DFT results

According to PBEsol, Co (Fm-3m) (in shear on (111) along [11-2], other stresses relaxed) (remark: past the first instability in PBEsol) has a shear component of the Cauchy stress at an imposed shear strain of 10.5% of 5.63 GPa, a shear component of the Cauchy stress at an imposed shear strain of 12.2% of 5.96 GPa, a shear component of the Cauchy stress at an imposed shear strain of 14% of 6.13 GPa, a shear component of the Cauchy stress at an imposed shear strain of 15.7% of 6.17 GPa, a shear component of the Cauchy stress at an imposed shear strain of 17.5% of 6.11 GPa and a shear component of the Cauchy stress at an imposed shear strain of 21% of 5.42 GPa.
At the r2SCAN+rVV10 level, a neutral C atom on Sb's site in clean AlSb(110) (1.61 nm² cell) shows a Bader charge of C in the top atomic layer of -2.36 e, a Bader charge of the C atom in the second atomic layer of -2.94 e, a Bader charge of the C atom in the third atomic layer of -2.89 e, a net Bader charge of the carbon atom in the fourth atomic layer of -2.89 e and a Bader atomic charge of C in layer 6 of -2.88 e.
At the r2SCAN level, the titanium dioxide(111) surface (P42/mnm, no. 136) (rutile-type structure, 15.3 Å slab, with a stepped cut in a cell of 5.46 × 10.69 Å at 102°) (remark: may depend on the slab's thickness; the clean faces are a reconstruction, which may need heat to form; may be a surface state) shows a binding energy of the highest occupied state relative to the vacuum level of 7.92 eV.
At the r2SCAN-D4/SMD//B3LYP-D4 level, Si–O bond cleavage in SiF3-OHf(OH)3 (hafnium silicate cluster model) by HF2⁻ in aqueous solution (3 additional explicit water molecules, 1 M etchant, associative mechanism) (remark: this method missed its lab check; the metal has fewer neighbors than in many solids, so may react far more easily than its film; the metal may hold too few waters; forms with a further bridge, which can be much lower, were left out) shows a ΔG‡ at 25 °C (maximum rise in G from the reactants or any prior minimum) of 53.2 kJ mol⁻¹ and a log10 of the reaction rate per bond in 1/s from the Eyring equation at 25 °C with 1 M etchant of 3.5.